* monoclinic ZrO2, chlorine substituting for oxygen adjacent to a vacant oxygen site, net charge +1, at the O lattice position having 3 Zr atoms 2.05 to 2.16 Å away: DFT-r2SCAN (remark: such values missed their lab check, which had only other elements) initial-state Zr 3d binding-energy shift from the perfect crystal (one atom 2.0 Å from the defect's centre) 0.15 eV, initial-state Zr 3d binding-energy shift from the perfect crystal (one atom 2.6 Å from the defect's centre) -0.10 eV, initial-state Zr 3d binding-energy shift from the perfect crystal (one atom 2.7 Å from the defect's centre) 0.29 eV, initial-state Zr 3d binding-energy shift from the perfect crystal (one atom 2.8 Å from the defect's centre) 0.30 eV, initial-state Zr 3d binding-energy shift from the perfect crystal (one atom 3.7 Å from the defect's centre) -0.39 eV